Simulation summary

compound	space group	system	functional	remark	result
strontium calcium manganese selenide (SrCaMnSe3)	Cmcm	neutral Se vacancy (6-fold site), supercell of 36 atoms	GGA-PBEsol	not the ground state	net spin moment of the cell 30 μB; largest spin moment on one atom 4.134 μB
BaMg2As2O8	R-3	W substituting for As, 1 in 8	r²SCAN	-	net spin moment of the cell 0.978 μB
hexagonal cadmium(II) selenide	-	Ti replacing Cd, 25% Ti doping	rSCAN	-	net spin moment of the cell 1.98 μB; largest spin moment on one atom 1.407 μB
AsFHfO4	C2/m	neutral As vacancy, supercell of 28 atoms	r2SCAN+D3(BJ)	-	net spin moment of the cell 1 μB; largest spin moment on one atom 0.824 μB
β-cuprous tetrachloroaluminate	-	Te replacing Cl (site 1 of 4), substitution level 1/16	TM	-	net spin moment of the cell 1.005 μB; largest spin moment on one atom 0.360 μB
titanium gallium carbide (Ti6Ga2C)	Fm-3m	Si replacing Ga, substitution level 1/8	r²SCAN	doubtful	net spin moment of the cell 8.252 μB
zinc chromium aluminum oxide (Zn2CrAl3O8)	R-3m	neutral Al vacancy, supercell of 28 atoms	r2SCAN+rVV10	-	net spin moment of the cell 3 μB; largest spin moment on one atom 1.631 μB
strontium bismuth oxide (SrBiO3)	R3	neutral Li at an interstitial site, supercell of 30 atoms	r²SCAN	-	net spin moment of the cell 1.001 μB; largest spin moment on one atom 0.157 μB
Ca3RuO6	R-3	S substituting for O (site 2 of 2), 1 in 24	r2SCAN+rVV10	-	net spin moment of the cell 8 μB; largest spin moment on one atom 1.446 μB
GeSi11	Fmm2	In replacing Si (site 6 of 8), substitution level 1/33	HSE	doubtful	net spin moment of the cell 0.000 μB; largest spin moment on one atom 0.000 μB
Cd3S3Te4Zn4	R3m	As replacing Te (next to 1 Cd and 3 Zn), substitution level 1/12	r²SCAN	doubtful	net spin moment of the cell 0.264 μB; largest spin moment on one atom 0.073 μB
Mg2ZnO3	Ama2	neutral Zn vacancy, 24-atom cell	GGA-PBEsol	doubtful	net spin moment of the cell 0.229 μB; largest spin moment on one atom 0.292 μB
SrSiO3 (strontium metasilicate)	Pm-3m	Nb replacing Si, 25% Nb doping	LAK	-	net spin moment of the cell 1 μB; largest spin moment on one atom 0.794 μB
gold gallium selenide (AuGaSe2)	P4_2/m	I replacing Se, substitution level 1/16	r2SCAN+D4	-	net spin moment of the cell 1 μB; largest spin moment on one atom 0.141 μB
Mg2SiO4 (dimagnesium silicate)	P-3m1	Bi replacing Si, substitution level 1/6	GGA-PBEsol	-	net spin moment of the cell 1 μB; largest spin moment on one atom 0.264 μB
Cs3PdH5	P4/mbm	neutral Cs vacancy (10-fold site), 36-atom cell	mBEEF	doubtful	net spin moment of the cell 1 μB
Al4N3P	Cmc2_1	O replacing N (site 1 of 2), substitution level 1/18	GGA-PBEsol	-	net spin moment of the cell 1 μB; largest spin moment on one atom 0.077 μB
potassium lanthanum tantalum oxide (KLa2TaO6)	R3	Ba replacing K, substitution level 1/4	r²SCAN	-	net spin moment of the cell 1 μB; largest spin moment on one atom 0.251 μB
lanthanum silver cadmium phosphide (LaAgCdP2)	P3m1	Ni replacing Ag, substitution level 1/9	DFT-LDA	doubtful: the k-mesh, or the interpolation on it, may be too coarse	net spin moment of the cell 0.452 μB; largest spin moment on one atom 0.218 μB
BaCrO7P2	P-1	Ga replacing Cr, substitution level 1/4	SOGGA11	-	net spin moment of the cell 13 μB; largest spin moment on one atom 3.713 μB
Cl2O4Sr	-	neutral Sr vacancy in a sheet, supercell of 28 atoms	DFT-LDA	-	net spin moment of the cell 2 μB; largest spin moment on one atom 0.057 μB
nickel bismuth platinum oxide (NiBi2PtO6)	R3	neutral O vacancy (2-fold site), supercell of 30 atoms	BEEF-vdW	-	net spin moment of the cell 5.997 μB; largest spin moment on one atom 1.474 μB
cubic perovskite cesium strontium trifluoride	-	K replacing Sr, substitution level 1/8	r²SCAN	-	net spin moment of the cell 1 μB; largest spin moment on one atom 0.162 μB
KTaO3 (potassium metatantalate)	C2/m	neutral Li at an interstitial site, supercell of 30 atoms	r²SCAN	-	net spin moment of the cell 1 μB